{"compound": "Re2KCs3N6", "space_group": "Aem2", "method": "r²SCAN", "r2SCAN high-frequency relative permittivity": 4.24}
{"compound": "rubidium germanium triiodide", "space_group": "R3m", "method": "r²SCAN", "r2SCAN high-frequency relative permittivity": 2.43}
{"compound": "VThO4Cl", "space_group": "C2/m", "method": "r²SCAN", "r2SCAN high-frequency relative permittivity": 4.03}
{"compound": "InZn2AsSe2", "space_group": "Imm2", "method": "r²SCAN", "r2SCAN high-frequency relative permittivity": 8.04}
{"compound": "ZnB4Se3", "space_group": "P-43m", "method": "r²SCAN", "r2SCAN high-frequency relative permittivity": 20.65}
{"compound": "ordered BeSe0.5S0.5", "space_group": "P-4m2", "method": "r²SCAN", "r2SCAN high-frequency relative permittivity": 5.27}
{"compound": "ordered Zr0.5Ti0.5O2", "space_group": "Pc", "method": "r²SCAN", "r2SCAN high-frequency relative permittivity": 5.56}
{"compound": "BiAsO3", "space_group": "Cc", "method": "r²SCAN", "r2SCAN high-frequency relative permittivity": 4.74}
{"compound": "MgK6Br2Cl6", "space_group": "Fm-3m", "method": "r²SCAN", "r2SCAN high-frequency relative permittivity": 2.24}
{"compound": "BaAgP", "space_group": "P63/mmc", "method": "r²SCAN", "r2SCAN high-frequency relative permittivity": 10.78}
{"compound": "Lu4Sr3O9", "space_group": "R32", "method": "r²SCAN", "r2SCAN high-frequency relative permittivity": 3.75}
{"compound": "BiK3Te3", "space_group": "P213", "method": "r²SCAN", "r2SCAN high-frequency relative permittivity": 5.42}